Simulation summary

At the HSE level, MgHg$_{2}$S$_{3}$ [Cc] (+2.4% [010] uniaxial strain) shows a computed direct band gap of 1.545 eV, an E(ε) − E(0) of 2.331 meV per atom and a longitudinal stress in uniaxial tension (+) or compression (−) of 1.263 GPa. At the HSE level, YIn2AlN4 [I-4] (on the lattice of ScIn2AlN4) shows a computed direct band gap of 2.920 eV. At the DFT-LDA level, CdZn$_{4}$Te$_{5}$ [R3m] shows a computed direct band gap of 0.999 eV. At the DD-RSH-CAM level, Ga2AlBP4 [Amm2] (-1.5% uniaxial strain along [010]) shows a computed direct band gap of 1.719 eV. At the MS-PBEl level, ScGa$_{4}$N$_{5}$ [I-4m2] (at the lattice parameters of ScAl$_{4}$N$_{5}$) shows a computed direct band gap of 2.377 eV. At the vdW-DF-cx level, ScInAl$_{2}$N$_{4}$ [P-4m2] (biaxial ε$_{∥}$ = +2.4%, (001) plane) shows a computed direct band gap of 2.118 eV. According to HSE06+D3, S [Cmme] has a computed direct band gap of 1.988 eV. According to DFT-LDA, AgSbF$_{6}$ [R-3] (remark: doubtful: it relaxed to a cell whose proportions differ from the given one's by over 8%) has a computed direct band gap of 1.346 eV.